PBEsol gives the band of the Si-O stretch of OH bonded to Si (mixed with the motion of the slab's own bonds; one mode per cell) at the reacting site after the step O-H* + Hf(OMe)4 → O-Hf(OMe)3* + MeOH on alpha-cristobalite SiO₂ (101) surface carrying 4.9 × 10¹⁴ single silanols/cm² (1.6 nm² per periodic cell) (remark: not checked against measurements; the product may have lower forms) an I_IR per cell (E ⊥ surface) of 71 km/mol.
r²SCAN predicts that the 78 O atoms in In-Zn-O in the amorphous phase (In:Zn at. ratio 1:5) (quenched structure 1, no defects) (remark: such values missed their lab check; a learned potential made the glass) has an absolute oxygen-17 quadrupolar coupling C_Q averaged over all oxygen atoms of 2.40 MHz, a mean abs(C_Q) of ¹⁷O (6 sites, O–metal CN = 3) of 3.71 MHz, a mean abs(C_Q) of ¹⁷O (67 sites, O–metal CN = 4) of 2.32 MHz and a mean abs(C_Q) of ¹⁷O (5 sites, O–metal CN = 5) of 1.95 MHz.
RPBE ΔSCF on r2SCAN+rVV10 geometries gives a Cl atom (in Cl3Si; bonded to Si, and to Ru of the surface; one of 2 alike) of reacted SiCl4 (split into Cl3Si (on Ru) and Cl (on Ru)) on clean Ru(0001) (adsorbate coverage of 0.99 per nm²) (remark: its lab check passed, but had no case like this; other products may be lower) a Cl 2p3/2 core-level binding energy relative to E_F (calibrated against one experimental peak) of 199.16 eV.
r²SCAN predicts that a Ga atom (bonded to 5 O; 3.89 Å from the defect) at an O vacancy holding one H (charge +1; as H on metal; the missing O was bonded to 3 Ga; nearest metals Ga at 1.8 Å, Ga at 2.2 Å, Ga at 2.4 Å, Ga at 3.3 Å and Ga at 3.5 Å) in Ga-Zn-O in the amorphous phase (Ga:Zn at. ratio 5:1) (remark: not checked against measurements; a learned potential made the glass; without the cell's charged background, about 0.2 eV higher per unit of positive charge; with the core hole its sign may differ) has an initial-state gallium 1s core-electron binding energy minus its mean value in the film without defects of 0.01 eV and a change in the atom's initial-state Ga 1s binding energy on introducing the defect of 0.25 eV.
r2SCAN+rVV10 gives lone V atom on a substrate-free pristine 1T-ZrS₂ single layer (at the top of the penetration barrier) a distance of the atom from the monolayer mid-plane of 0.24 angstrom, an atoms-in-molecules (AIM) charge on V of 1.11 e, a Hirshfeld moment on V of 1.80 μ_B, a M_tot of 3 μ_B, a closest V–S distance of 2.42 angstrom and a closest V–Zr distance of 2.61 angstrom.
rev-vdW-DF2 predicts that CH₃CH₂CH₂C/Mo(110) has a closest C(ads)–Mo(surf) contact of 2.08 angstrom and a largest C-C bond length inside the adsorbate of 1.53 angstrom.
r2SCAN+rVV10 predicts that Pca2₁ ZrO₂ with 3.12% Sc on cation sites and 1.56% Cl on anion sites (fully relaxed Zr₃₁ScO₆₃Cl supercell, one special quasi-random structure) (remark: not checked against measurements) has a Hill average of the bulk modulus, K_H of 202 GPa and a shear modulus (Voigt–Reuss–Hill average) of 106 GPa.
r²SCAN gives a free-standing (110) slab, 1.09 nm thick, of Ir in Fm3̄m (8 layers of atoms, upper face decorated with ordered fluorine adatoms (9.5 nm⁻²), J ∥ [001], T = 300 K) (remark: not checked against measurements; magnetic here, unlike the bulk, perhaps spuriously; functionals differ widely on its moments) a width-normalized ballistic conductance of 11.5 G₀/nm, a ballistic electrical conductance divided by cross-section area of 0.820 ×10¹⁵ S/m², a (G_bal/A)/(G_bal/A)_bulk of 0.406, a conductivity ratio σ/σ_bulk assuming equal, constant relaxation times of 0.182 and a majority-spin ballistic conductance fraction G_maj/(G_maj + G_min) of 51 %.
HSE06 gives a Cl interstitial (Clᵢ) in yttrium aluminum garnet (Al₅Y₃O₁₂) (chemical potentials referenced to the elemental phases) (remark: a lower state may be missing; the guest may have taken a host atom's site; not checked against measurements) a midgap formation energy of 5.44 eV, an equilibrium charge state for a mid-gap Fermi level of -1 e, a ΔE_f(q = +2) with the Fermi energy at the VBM of 1.36 eV and a ΔE_f(q = -1) with the Fermi energy at the VBM of 8.59 eV.
ωB97X-D3(BJ) predicts that gaseous Pt(CH3O)(acac) (acac: acetylacetonate) has a total dipole moment of 4.67 D.
PBEsol ΔSCF on r2SCAN+rVV10 geometries gives a C atom (in C4H10AlO; bonded to 3 H and C; one of 2 alike) of reacted AlMe2(OiPr) (split into C4H10AlO (on Rh) and CH3 (on Rh)) on clean Rh(111) (adsorbate coverage of 1.01 per nm²) (remark: its lab check passed, but had no case like this; other products may be lower) a C 1s core-level binding energy relative to E_F (calibrated against one experimental peak) of 284.21 eV.
ωB97M-V//PBE0-D3(BJ) gives the gas-phase reaction BH2I → BH2 + I (remark: not checked against measurements) a BDE at 298 K of 355.2 kJ/mol, a Δ_rG (298 K, 1 bar) of 319 kJ/mol, a Δ_rG (500 K, 1 bar) of 294 kJ/mol and a Δ_rG (700 K, 1 bar) of 269 kJ/mol.
LDA predicts that P42/nmc tetragonal HfO₂ containing 6.25% silicon on the metal sites (fully relaxed Hf₃₀Si₂O₆₄ supercell, one special quasi-random structure) (remark: the same calculation in r2SCAN+rVV10 missed its lab check; the tetragonal cell is distorted, and is tetragonal only on average) has an energy relative to the polar o-phase (Pca2_1) of -10.3 meV per formula unit.
PBEsol on r2SCAN geometries gives Si diffusion by exchange with a vacancy in WC in P6̄m2 (W-site substitutional–vacancy pair, vacancy also on the W site) (remark: the same calculation in r2SCAN missed its lab check) an E_a for diffusion at constant c_v of 2.81 eV.
PBE0-D3(BJ)//ωB97X-D3(BJ) predicts that the gas-phase dissociative ionization e⁻ + GeMe3(CH2tBu) → GeMe2(CH2tBu) + CH3⁺ + 2 e⁻ (remark: not checked against measurements) has a thermodynamic energy threshold E_thr at 0 K of 13.27 eV.
scalar-relativistic PBE0 gives an isolated neutral As–Xe atom pair (pair energy minus the sum of the isolated-atom energies, lowest state found) (remark: not checked against measurements) an interaction potential at an internuclear distance of 2.2 Å of 2.851 eV, an interaction potential at an internuclear distance of 2.4 Å of 1.790 eV, an interaction potential at an internuclear distance of 2.6 Å of 1.413 eV, an interaction potential at an internuclear distance of 2.8 Å of 0.802 eV, an interaction potential at an internuclear distance of 3 Å of 0.433 eV and an interaction potential at an internuclear distance of 3.25 Å of 0.192 eV.